With LDA, we obtain for a 2D sheet of InCr₂FeO₄Cl₄ (remark: not the ground state) a magnetic moment of 0.85 μB per atom.
With GGA-PBEsol, we obtain for Na₂MnN₂ (11-20) in #164 (8.9 Å slab) a magnetic moment of 0.32 μB per atom.
With optB86b-vdW, we obtain for a slab model of the (111) surface of Au₃Cu (thickness of about 9 Å, with substitution of the outermost Au by Ni) a magnetic moment of 0.21 μB per atom.
Calculations on Co₃Cu in #12 with LAK yield a magnetic moment of 1.36 μB per atom.